Simulation summary

underdense amorphous InGaZnO4 of density 5.24 g/cm³, O atom (bonded to 1 Ga and 2 Zn at 1.78 to 2.02 Å), defect-free, quenched sample 8 | HSE06 on r²SCAN geometries (remark: such values missed their lab check; a learned potential made the glass) | nuclear quadrupole coupling constant C_Q of ¹⁷O 3.97 MHz